Calculated properties

SnTe in Pnma | r²SCAN | heat of formation: -0.26 eV/atom [measured: SnTe (NaCl structure (B1), Fm-3m): formation enthalpy = -61.2 kJ/mol, or -0.317 eV/atom (298 K)]
Br1 Ga1 Hf3 In1 N3 Se1 in No. 147 | r²SCAN+rVV10 | heat of formation: -1.52 eV/atom
WC-type tantalum monocarbide in No. 187 | r²SCAN | heat of formation: -0.26 eV/atom [measured: TaC (fcc, Fm-3m): formation enthalpy = -150.7 kJ/mol (298 K)]
Mn3 O12 Sn1 Ti2 in No. 35 | r²SCANh | heat of formation: -2.35 eV/atom
Ge2 H6 Hg1 P6 Si20 in No. 148 | r²SCAN | heat of formation: -0.02 eV/atom
In1 Li2 Pt1 in No. 216 | r²SCAN | heat of formation: -0.63 eV/atom
O2 Ti1 V1 in No. 166 | r²SCAN | heat of formation: -2.45 eV/atom
Co4 Cu1 Nb3 Si5 Ti2 in No. 119 | r²SCAN | heat of formation: -0.61 eV/atom
Ta3Bi in Pm-3n | r²SCAN+rVV10 | heat of formation: 0.18 eV/atom
ZrMo8O26 in P-1 | r²SCAN | heat of formation: -2.19 eV/atom
As5 Ga1 in No. 55 | r²SCAN+rVV10 | heat of formation: -0.05 eV/atom
HfMo6S8 in R-3 | r²SCAN | heat of formation: -0.90 eV/atom
Al2 Be3 Pd1 in No. 194 | PBEsol | heat of formation: -0.32 eV/atom
C1 Ca1 N2 Nb2 in No. 164 | r²SCAN | heat of formation: -1.16 eV/atom
PdO<sub>2</sub> (palladium(IV) oxide) in No. 164 | r²SCAN | heat of formation: -0.43 eV/atom
cubic antiperovskite potassium auride oxide | r²SCAN | heat of formation: -0.82 eV/atom
delafossite silver gallate in No. 166 | r²SCAN+rVV10 | heat of formation: -1.47 eV/atom
BiCuSe2 in Pnma | r²SCAN | heat of formation: -0.31 eV/atom [measured: BiCuSe2 (phase not stated): formation enthalpy = -105.9 kJ/mol (298 K, EMF)]
GeSbTe in P-3m1 | r²SCAN+rVV10 | heat of formation: -0.04 eV/atom
Mo2 Si5 V4 in No. 72 | r²SCAN | heat of formation: -0.54 eV/atom
Ba3 O8 Ti3 in No. 2 | r²SCAN+U | heat of formation: -3.24 eV/atom
B1 Be2 C1 N3 O1 in No. 1 | rev-vdW-DF2 | heat of formation: -1.27 eV/atom
NaZnAlS3 in Cc | r²SCAN | heat of formation: -1.25 eV/atom
NiSc4N3 in P4/mmm | r²SCAN | heat of formation: -1.66 eV/atom